DFT results

LiAgPdI6 (R3) by r2SCAN+rVV10 -> net spin moment 0.00 μB per atom
K4Fe3Cl12 (I4/mmm) by r2SCAN+U+rVV10 -> highest magnetic moment on any atom 3.96 μ_B, magnetic polarization J 0.00 T, energy of the lowest non-ferromagnetic order relative to the ferromagnetic state -164 meV per magnetic atom
YRuAl3 (Pm-3m) by r²SCAN -> ρ_calc 5.12 g/cc, formation energy with respect to competing phases 67 meV atom⁻¹, cohesive energy 4.88 eV atom⁻¹, DOS(E_F) 0.35 per eV per atom
AgTaS3 (Pmn21) by r²SCAN -> net spin moment 0.00 μB per atom
KAlTe2 (I4/mcm) by r2SCAN+rVV10 -> calculated E_g 2.10 eV
U2Ti (P6/mmm) by r²SCAN -> bulk modulus K 138 GPa
KAu2 (Fd-3m) by PBE -> ΔE_f -0.30 eV atom⁻¹
Cs3YF6 (P-1) by r²SCAN -> ρ_calc 4.20 g/cc, formation energy with respect to competing phases 9 meV atom⁻¹, cohesive energy 4.71 eV atom⁻¹
CsCu2Cl3 (Cmcm) by r2SCAN+rVV10 -> net spin moment 0.00 μB per atom
K4Fe3F12 (R-3m) by r2SCAN+U -> ρ_calc 3.44 g/cc, formation energy with respect to competing phases -5 meV atom⁻¹
Re6CoB2 (Pbcn) by r²SCAN -> ΔE_f -0.10 eV atom⁻¹
Li5MgSnSb (R3m) by r2SCAN+rVV10 -> ρ_calc 3.38 g/cc, cohesive energy 2.57 eV atom⁻¹